ScTaO4 in P21 | GW (G0W0@PBE) | calculated Eg 4.61 eV